With r²SCAN+rVV10, we obtain for the (100) facet of Mg2TeO5 in C2/c an ionization energy of 6.96 eV.
With hybrid DFT (HSE06), we obtain for Hg2GeSiP4 in I-4 an energy of formation of -0.08 eV/atom.